P-3m1 SiTe2(0001) on P63/mmc AgAlO2(11-20) by r2SCAN+rVV10 with HSE06 band edges (remark: this method failed a lab check: a barrier's change between two metals on one substrate) → n-type Schottky barrier 1.90 eV, p-type Schottky barrier 0.972 eV
Fm-3m Ni(111) on R-3 MgPSe3(0001) by r2SCAN+rVV10 with HSE06 band edges (remark: this method failed a lab check: a barrier's change between two metals on one substrate) → n-type Schottky barrier 1.57 eV, p-type Schottky barrier 1.43 eV
HfC(100) [Fm-3m]/AgCd2GaS4(100) [Pmn21] interface, lattice match 2 by r2SCAN+rVV10 with HSE06 band edges (remark: this method failed a lab check: a barrier's change between two metals on one substrate) → n-type Schottky barrier 0.831 eV, p-type Schottky barrier 1.39 eV
NbAu2(10-10) [P6/mmm]/Ta3N5(001) [Cmcm] interface by r2SCAN+rVV10 with HSE06 band edges (remark: this method failed a lab check: a barrier's change between two metals on one substrate) → n-type Schottky barrier 0.173 eV, p-type Schottky barrier 2.06 eV
Ag(100) [Fm-3m]/Al2O3(100) [C2/m] interface by r2SCAN+rVV10 with HSE06 band edges (remark: this method failed a lab check: a barrier's change between two metals on one substrate) → n-type Schottky barrier 1.95 eV, p-type Schottky barrier 4.69 eV; vs measured: Ag on Al2O3: Schottky barrier for electrons 2.71 eV (film, 77 K, thermally grown AlOx, 2.5 nm, Fowler-Nordheim tunnelling onset)
Bi(0001) coating on wurtzite-structured ZnO(10−10) by r2SCAN+rVV10 with HSE06 band edges → n-type Schottky barrier 0.351 eV
Pt(100) [Fm-3m]/Ca2SiO4(100) [Pnma] interface by r2SCAN+rVV10 with HSE06 band edges (remark: this method failed a lab check: a barrier's change between two metals on one substrate) → n-type Schottky barrier 3.25 eV, p-type Schottky barrier 2.68 eV
Cu(100) [Fm-3m]/Bi2GeO5(100) [Cmc21] interface by r2SCAN+rVV10 with HSE06 band edges (remark: this method failed a lab check: a barrier's change between two metals on one substrate) → n-type Schottky barrier 0.596 eV, p-type Schottky barrier 2.94 eV
monolayer antimonene on Ru(11-20) by r2SCAN+rVV10 with HSE06 band edges (remark: the sheet didn't stay whole; this method failed a lab check: a barrier's change between two contacts, against spectra) → n-type Schottky barrier 1.00 eV, p-type Schottky barrier 0.467 eV
BaAg5(11-21) [P6/mmm]/SnWO4(010) [Pnna] interface by r2SCAN+rVV10 with HSE06 band edges (remark: this method failed a lab check: a barrier's change between two metals on one substrate) → n-type Schottky barrier 0.161 eV, p-type Schottky barrier 1.62 eV
YB6(110) [Pm-3m]/PbTiO3(100) [Pm-3m] interface by r2SCAN+rVV10 with HSE06 band edges (remark: this method failed a lab check: a barrier's change between two metals on one substrate) → n-type Schottky barrier 0.173 eV, p-type Schottky barrier 2.53 eV
Au(001) on Al2O3(11−20) (corundum structure) by r2SCAN+rVV10 with HSE06 band edges → n-type Schottky barrier 3.78 eV; vs measured: Au on Al2O3 (amorphous): Schottky barrier for electrons 4.1 eV (ALD film on (100) Si, not crystallized, internal photoemission)
P42/mnm RuO2(100) on Pnma CaTiO3(001) by r2SCAN+rVV10 with HSE06 band edges (remark: this method failed a lab check: a barrier's change between two metals on one substrate) → n-type Schottky barrier 1.13 eV, p-type Schottky barrier 2.80 eV
Pt(111) coating on orthorhombic perovskite-structured YAlO3(001) by r2SCAN+rVV10 with HSE06 band edges → n-type Schottky barrier 4.16 eV
RuAl(110) [Pm-3m]/Sr2TiO4(001) [I4/mmm] interface by r2SCAN+rVV10 with HSE06 band edges (remark: this method failed a lab check: a barrier's change between two metals on one substrate) → n-type Schottky barrier 0.392 eV, p-type Schottky barrier 3.14 eV
Im-3m Ta(111) on P63/mmc MoTe2(0001) by r2SCAN+rVV10 with HSE06 band edges (remark: this method failed a lab check: a barrier's change between two metals on one substrate) → n-type Schottky barrier 0.343 eV, p-type Schottky barrier 0.865 eV